Calculated properties

We ran DFT-r2SCAN on ordered Ba0.5SrCa0.5Cu (space group R3m) and found that its density is 3.42 g/cm³ and its crystal binding energy relative to isolated atoms is 2.63 eV/atom. When Na2CrF4 (space group P4/mmm) is calculated with r2SCAN+U, the density is 3.02 g/cm³ and the energy relative to the most stable decomposition products is 167 meV/atom. We ran DFT-r2SCAN on ordered SrHf0.5Zr0.5O3 (space group Fm-3m) and found that its density is 6.36 g/cm³, its energy relative to the most stable decomposition products is 44 meV/atom and its crystal binding energy relative to isolated atoms is 6.85 eV/atom. When GdAlF6 (space group R-3) is calculated with DFT-r2SCAN, the density is 4.19 g/cm³, the energy relative to the most stable decomposition products is 61 meV/atom and the crystal binding energy relative to isolated atoms is 5.69 eV/atom. When Ni13In9 (space group C2/m) is calculated with DFT-r2SCAN, the density is 9.35 g/cm³, the energy relative to the most stable decomposition products is 56 meV/atom, the crystal binding energy relative to isolated atoms is 3.86 eV/atom and the D(EF) is 0.52 per eV per atom. When LaGaGe (space group P-3m1) is calculated with DFT-r2SCAN, the density is 6.56 g/cm³, the energy relative to the most stable decomposition products is 5 meV/atom, the crystal binding energy relative to isolated atoms is 4.40 eV/atom and the D(EF) is 0.22 per eV per atom. We ran DFT-r2SCAN on cubic perovskite KCaH3 and found that its density is 1.55 g/cm³, its energy relative to the most stable decomposition products is 37 meV/atom and its crystal binding energy relative to isolated atoms is 2.47 eV/atom. When La2Al3GeH2 (space group P1) is calculated with DFT-r2SCAN, the density is 4.89 g/cm³, the energy relative to the most stable decomposition products is 31 meV/atom, the crystal binding energy relative to isolated atoms is 3.98 eV/atom and the D(EF) is 0.37 per eV per atom. We ran r2SCAN+rVV10 on Hf2NS2 (space group R-3m) and found that its density is 8.46 g/cm³, its energy relative to the most stable decomposition products is 127 meV/atom, its crystal binding energy relative to isolated atoms is 6.65 eV/atom and its D(EF) is 0.21 per eV per atom. We ran r2SCAN+U on Li4Ti3O8 (space group F222) and found that its density is 3.52 g/cm³ and its energy relative to the most stable decomposition products is 47 meV/atom. We ran DFT-r2SCAN on Ba2SrY4O9 (space group R3) and found that its density is 5.33 g/cm³ and its crystal binding energy relative to isolated atoms is 6.46 eV/atom. We ran optB86b-vdW on NdTe2Se (space group Cmcm) and found that its density is 6.87 g/cm³, its energy relative to the most stable decomposition products is -25 meV/atom and its D(EF) is 0.18 per eV per atom. When CdScInS4 (space group Imma) is calculated with DFT-r2SCAN, the density is 4.15 g/cm³, the energy relative to the most stable decomposition products is 20 meV/atom and the crystal binding energy relative to isolated atoms is 4.06 eV/atom. When BaFeO3 (perovskite type) is measured, the density is 6.303 g/cm³ (X-ray cell volume). We ran r2SCAN+U on BaFeO3 (space group R3m) and found that its density is 6.08 g/cm³. As measured, LaN (Fm-3m) has a density of 6.73 g/cm³ and a cohesive energy of 1205 kJ/mol, or 6.244 eV per atom (heats of formation). We ran DFT-PBE on LaN (space group Cmcm) and found that its density is 6.14 g/cm³, its energy relative to the most stable decomposition products is 131 meV/atom and its crystal binding energy relative to isolated atoms is 5.91 eV/atom. In experiments on PtSi (Pnma), the density is 12.4 g/cm³ (MnP type). When orthorhombic PtSi (space group Pnma) is calculated with DFT-PBE, the density is 12.04 g/cm³, the energy relative to the most stable decomposition products is -37 meV/atom, the crystal binding energy relative to isolated atoms is 5.71 eV/atom and the D(EF) is 0.24 per eV per atom.